Simulation summary

Formula  Symmetry  Case  Theory  Remark  Result  expt.
wurtz-stannite AgCd<sub>2</sub>GaS<sub>4</sub>  -  -  r2SCAN  -  stiffness coefficient c<sub>44</sub> 15.6 GPa; stiffness coefficient c<sub>55</sub> 16.5 GPa; stiffness coefficient c<sub>66</sub> 17.6 GPa  -
monoclinic Ni<sub>3</sub>(PO<sub>4</sub>)<sub>2</sub>·8H<sub>2</sub>O  C2/m  -  r2SCAN+U+rVV10  -  energy above hull (E<sub>hull</sub>) 0.0 meV/atom; D<sub>calc</sub> 2.99 g cm⁻³  density 2.85 g/cm³ (arupite, calculated from X-ray cell)
Ti3InO  Cmcm  -  r2SCAN  -  average frequency weighted by the Ti partial VDOS 230 cm^-1; average frequency weighted by the In partial VDOS 138 cm^-1; average frequency weighted by the O partial VDOS 442 cm^-1  -
orthorhombic MgSi<sub>2</sub>B<sub>12</sub>  Pnma  n-type conduction  r2SCAN with spin–orbit coupling  -  thermoelectric power (TEP) at 600 K with doping of 1e+18 per cubic centimetre -611 uV/K; thermoelectric power (TEP) at 600 K with doping of 1e+19 per cubic centimetre -413 uV/K; thermoelectric power (TEP) at 600 K with doping of 1e+20 per cubic centimetre -224 uV/K; thermoelectric power (TEP) at 600 K with doping of 1e+21 per cubic centimetre -85 uV/K  -
C4H14CdCl4N2  P21/c  electrons  r2SCAN with spin–orbit coupling  -  highest power factor normalised by the relaxation time at room temperature 5.0 ×10¹⁰ W/(m K² s); highest power factor normalised by the relaxation time at 600 K 12 ×10¹⁰ W/(m K² s); highest power factor normalised by the relaxation time at 900 K 19 ×10¹⁰ W/(m K² s)  -
tetragonal magnesium zinc selenide (MgZn<sub>3</sub>Se<sub>4</sub>)  I-42m  -  r2SCAN  -  ν of the strongest IR band 199 cm^-1; I<sub>IR</sub> of the strongest band 617 km/mol; total integrated IR intensity 1617 km/mol; highest polar longitudinal optical phonon frequency 315 cm^-1  -
orthorhombic copper mercury indium sulfide (CuHg<sub>2</sub>InS<sub>4</sub>)  Pmn2<sub>1</sub>  n-type conduction  HSE06 with spin–orbit coupling  -  highest power factor normalised by the relaxation time at room temperature 1.2 ×10¹⁰ W/(m K² s); highest power factor normalised by the relaxation time at 600 K 3.2 ×10¹⁰ W/(m K² s); highest power factor normalised by the relaxation time at 900 K 5.9 ×10¹⁰ W/(m K² s)  -
monoclinic HfZr<sub>2</sub>Ni<sub>3</sub>PdAs<sub>4</sub>  Pm  -  HSE06 with spin–orbit coupling  -  intrinsic Seebeck coefficient at room temperature 6 uV/K; intrinsic Seebeck coefficient at 600 K 4 uV/K; intrinsic Seebeck coefficient at 900 K 0 uV/K  -
α-As2Te3  C2/m  at 300 K  r2SCAN+rVV10  -  100 × F<sub>cubic</sub>/F<sub>harmonic</sub> at classical thermal displacements 20; percentage of the inverse lifetime of heat-carrying phonons due to four-phonon collisions 10; off-diagonal contribution to lattice thermal conductivity in percent 11  -
monoclinic VP<sub>2</sub>O<sub>7</sub>  P2<sub>1</sub>  phosphorus 2p core state, reference: CoP, in space group 62  r2SCAN  -  core-level binding energy referenced to the VBM 132.36 eV; ΔBE 2.86 eV; initial-state shift 0.54 eV; final-state relaxation component of ΔBE 2.32 eV  -
rhombohedral CuGePS  R3m  -  r2SCAN  -  pressure shift rate of the highest-frequency vibrational mode 5.1 cm-1/GPa; Grüneisen parameter γ<sub>i</sub> of the highest-wavenumber mode 1.08; lowest mode Grüneisen constant from 50 cm-1 upwards -0.8; K<sub>0</sub> 86 GPa  -
tetragonal cesium cadmium chloride (Cs<sub>3</sub>CdCl<sub>5</sub>)  I4/mcm  -  HSE06  -  high-frequency relative permittivity 2.60; optical refractive index 1.61; optical anisotropy Δn 0.002; normal-incidence reflectance below the band gap 0.055; electronic polarizability α<sub>e</sub> 25.8 Å³ per formula unit  -
delafossite copper scandium oxide  R-3m  -  r2SCAN  -  ν of the strongest IR band 354 cm^-1; I<sub>IR</sub> of the strongest band 2098 km/mol; total integrated IR intensity 3023 km/mol; highest polar longitudinal optical phonon frequency 747 cm^-1  -
orthorhombic CuGaTeSe  I2<sub>1</sub>2<sub>1</sub>2<sub>1</sub>  for T = 600 K  r2SCAN+rVV10  -  a-axis κ<sub>ph</sub> within one 100 nm crystallite 2.0 W/mK; b-axis lattice thermal conductivity of a single 100 nm grain 2.1 W/mK; c-axis κ<sub>ph</sub> within one 100 nm crystallite 1.9 W/mK  -
defect chalcopyrite cadmium gallium telluride  -  n-type conduction  HSE06 with spin–orbit coupling  -  thermoelectric power (TEP) at 900 K with doping of 1e+18 per cubic centimetre -644 uV/K; thermoelectric power (TEP) at 900 K with doping of 1e+19 per cubic centimetre -447 uV/K; thermoelectric power (TEP) at 900 K with doping of 1e+20 per cubic centimetre -260 uV/K; thermoelectric power (TEP) at 900 K with doping of 1e+21 per cubic centimetre -116 uV/K  -
monoclinic Th(NO<sub>3</sub>)<sub>2</sub>(OH)<sub>2</sub>·2H<sub>2</sub>O  C2/c  hole carriers  r2SCAN with spin–orbit coupling  The holes are so heavy that they may hop rather than move in bands, which the calculation assumes  thermoelectric power (TEP) at 900 K with doping of 1e+18 per cubic centimetre 867 uV/K; thermoelectric power (TEP) at 900 K with doping of 1e+19 per cubic centimetre 669 uV/K; thermoelectric power (TEP) at 900 K with doping of 1e+20 per cubic centimetre 471 uV/K; thermoelectric power (TEP) at 900 K with doping of 1e+21 per cubic centimetre 271 uV/K  -